{"compound": "Ge₂₁Si₉Te₄₇.₆Se₂₂.₄ glass (at.%)", "method": "DFT-HSE06", "remark": "a learned potential made the glass", "calculated E_g excluding tail states [eV]": 1.51}
{"compound": "As₄₈Se₅₂ glass (at.%)", "method": "DFT-HSE06", "remark": "a learned potential made the glass", "calculated E_g excluding tail states [eV]": 2.07}
{"compound": "Ge₃₂Te₂₅.₈Se₄₂.₂ glass (at.%)", "method": "DFT-HSE06", "remark": "a learned potential made the glass", "calculated E_g excluding tail states [eV]": 1.66}
{"compound": "Ge₂₆Se₅₅.₅S₁₈.₅ glass (at.%)", "method": "DFT-HSE06", "remark": "a learned potential made the glass", "calculated E_g excluding tail states [eV]": 2.55}
{"compound": "Ge₁₆S₈₄ glass (at.%)", "method": "r2SCAN+D3", "remark": "a learned potential made the glass", "calculated E_g excluding tail states [eV]": 2.50}
{"compound": "Si₁₁As₁₈Te₄₅.₄Se₂₅.₆ glass (at.%)", "method": "DFT-HSE06", "remark": "a learned potential made the glass", "calculated E_g excluding tail states [eV]": 1.64}
{"compound": "Ge₃₁Se₅₈S₁₁ glass (at.%)", "method": "DFT-HSE06", "remark": "a learned potential made the glass", "calculated E_g excluding tail states [eV]": 2.34}
{"compound": "Si₁₉Se₈₁ glass (at.%)", "method": "DFT-HSE06", "remark": "a learned potential made the glass", "calculated E_g excluding tail states [eV]": 2.58}